crystal  symmetry  system  method  remark  result
ZnTi(BO3)2  P2_1/c, no. 14  B vacancy  r2SCAN with HSE06 band edges  -  E(+3/+2) - E_VBM 0.27 eV; E_CBM - E(+3/+2) 4.11 eV; E(+2/+1) - E_VBM 1.35 eV; E_CBM - E(+2/+1) 3.03 eV; E(+1/0) - E_VBM 1.56 eV; E_CBM - E(+1/0) 2.82 eV
LaFe9Si4  I4/mcm, no. 140  dilute Ga solute  r²SCAN  it replaces Fe  heat of solution ΔH_sol at the solubility limit 0.29 eV; solute misfit volume 5.2 Å³ per solute atom
Fe(TeO3)F (0 1 0)  P2_1/c, no. 14  terminated by F (out of O2F), with a half layer of Fe, Te, O, O2F, 2 O (out of O2F) and O beneath  r2SCAN+U  -  specific surface energy 0.72 J/m2
LaPd2Ge2 (0 0 1)  I4/mmm, no. 139  terminated by a half layer of La, with Ge beneath  r²SCAN  -  La surface-atom displacement along the outward normal, referenced to the slab center -0.37 Å
CuB0.25In0.75S2  I-42d, no. 122  random alloy  r²SCAN  -  enthalpy of formation -0.54 eV per atom
PtF4  Fdd2  -  r²SCAN  -  minimum platinum–fluorine bond distance d_min 1.88 Å
Hg3CdTe4  Pmn21  (110) surface, ending in HgTe over HgTe, HgTe and CdTe  r2SCAN+rVV10  -  specific surface energy 0.23 J/m2
CaScO(AsO4)  C2/c, no. 15  (1 0 0) face, O-terminated, with O and CaScOAs beneath, from the bulk band edges  r²SCAN  -  VBM depth below vacuum 6.74 eV
LaSi3N5 (0 1 0)  P2_12_12_1, no. 19  N-terminated, with Si beneath, from the bulk band edges  r²SCAN  -  VBM depth below vacuum 5.38 eV
YbPdBi  F-43m, no. 216  -  r2SCAN+rVV10  -  mean atomic volume 24.6 Å³ per atom
UReC2 (1 1 1)  Pnma, no. 62  terminated by C (out of UC), with U, Re, C, Re, U (out of UC) and 4 C beneath  r²SCAN  -  specific surface energy 2.03 J/m2
CaBiCuS3  P21/m  (10-1) surface, ending in Ca over S  r²SCAN  -  specific surface energy 0.52 J/m2
Sc4Ru3Al (10-11)  R-3m, no. 166  Sc-terminated, with Ru, Sc and Ru beneath and, on the other side, Al-terminated, with Sc beneath  r²SCAN  -  mean surface energy γ 1.72 J/m2; mean tensile surface stress τ (in-plane average) 1.9 N/m
AlVO4 (0 1 -1)  P-1, no. 2  O-terminated, with 2 O beneath  r²SCAN  -  specific surface energy 0.61 J/m2
GdNb0.75Ta0.25O4  C2/c, no. 15  random alloy  r²SCAN  -  alloy formation energy relative to the end members 0.3 meV atom⁻¹; regular solution parameter Ω 0.010 eV per shared site; net spin magnetic moment per atom 0.00 Bohr magnetons per atom; crystal density 7.34 g/cm3; excess volume relative to Vegard's law 0.0 %
AgGaSiS4  I-4  N on S's site  HSE  further charges may be stable  E(0/−1) - E_VBM 0.82 eV; E_CBM - E(0/−1) 2.73 eV